According to r²SCAN+rVV10, a freestanding GaN thin film with (0001) orientation and 10 cation layers derived from the wurtzite structure (P63mc) (clean slab) (remark: not checked against measurements; the relaxation didn't fully converge) has an average Bader charge per cation in cation layer 7 from the P+ surface of 1.62 e, an average Bader charge per cation in cation layer 8 from the P+ surface of 1.63 e, an average Bader charge per cation in cation layer 9 from the P+ surface of 1.64 e and an average Bader charge per cation in cation layer 10 from the P+ surface of 1.65 e.